{"compound": "VSn2 on ZnO(000-1)", "method": "DFT-r2SCAN", "interface energy [J/m²]": -0.94}
{"compound": "Yb3Si5 on In2AsP(001)", "method": "DFT-r2SCAN", "interface energy [J/m²]": 0.10}
{"compound": "TaN contact to β-Ga2O3(001)", "method": "DFT-r2SCAN", "interface energy [J/m²]": -1.16}
{"compound": "Er3Si5 contact to InGaAs2(001)", "method": "DFT-r2SCAN", "interface energy [J/m²]": 0.06}
{"compound": "TaN contact to InAs(100)", "method": "DFT-r2SCAN", "interface energy [J/m²]": 0.65}
{"compound": "ZrCr2 contact to AlGaAs2(110)", "method": "DFT-r2SCAN", "interface energy [J/m²]": 0.00}
{"compound": "ErGa2 contact to β-Ga2O3(001)", "method": "DFT-r2SCAN", "interface energy [J/m²]": -0.74}
{"compound": "K contact to InGaP2(110)", "method": "DFT-r2SCAN", "interface energy [J/m²]": -0.17}
{"compound": "Co2Si on Si(001), with segregated Bi", "method": "DFT-r2SCAN", "interface energy [J/m²]": 0.90}
{"compound": "PtTe contact to GaN(000-1)", "method": "DFT-r2SCAN", "interface energy [J/m²]": 1.22}
{"compound": "Co on CdTe(001)", "method": "DFT-r2SCAN", "interface energy [J/m²]": 1.47}
{"compound": "Ti2AlC on In2AsP(001)", "method": "DFT-r2SCAN", "interface energy [J/m²]": -0.25}
{"compound": "Fe2B contact to ZnO(0001)", "method": "DFT-r2SCAN", "interface energy [J/m²]": 2.37}
{"compound": "CrSi contact to AlN(0001)", "method": "DFT-r2SCAN", "interface energy [J/m²]": 2.10}
{"compound": "MgEr contact to GaN(0001)", "method": "DFT-r2SCAN", "interface energy [J/m²]": -1.59}
{"compound": "Yb3Ge5 contact to AlN(0001)", "method": "DFT-r2SCAN", "interface energy [J/m²]": 1.64}
{"compound": "Fe2P contact to ZnO(0001)", "method": "DFT-r2SCAN", "interface energy [J/m²]": 1.21}
{"compound": "Ni2In on Ge(001)", "method": "DFT-r2SCAN", "interface energy [J/m²]": 0.28}
{"compound": "MoN contact to ZnO(10-10)", "method": "DFT-r2SCAN", "interface energy [J/m²]": 0.25}
{"compound": "Zn contact to ZnSe(001)", "method": "DFT-r2SCAN", "interface energy [J/m²]": 0.63}
{"compound": "VN contact to ZnSe(001)", "method": "DFT-r2SCAN", "interface energy [J/m²]": 1.08}
{"compound": "IrSn2 contact to InP(100)", "method": "DFT-r2SCAN", "interface energy [J/m²]": 0.90}
{"compound": "LaCo5 contact to 6H-SiC(000-1)", "method": "DFT-r2SCAN", "interface energy [J/m²]": 1.33}
{"compound": "YAu contact to Ga2AsSb(001)", "method": "DFT-r2SCAN", "interface energy [J/m²]": -0.61}